HSE06 run on KGaP2S7 (C2) finished: theoretical band gap = 3.11 eV
r2SCAN+U+rVV10 run on Tl2SrVCl6 (R-3) finished: theoretical band gap = 2.77 eV
HSE06 run on C6H8AgIN2 (P-1) finished: theoretical band gap = 3.43 eV
HSE06 run on Sr2NF (Fd-3m) finished: theoretical band gap = 2.45 eV
r²SCAN run on Sc2FeCoGa4 (Pm) finished: theoretical band gap = 0.00 eV
r²SCAN run on Sc5IrBi2 (Pnma) finished: theoretical band gap = 0.00 eV
HSE06 run on C2H7N3S (P2_1/c) finished: theoretical band gap = 4.97 eV
HSE06 run on Cs2RbNpBr6 (P2_1/c) finished: theoretical band gap = 3.81 eV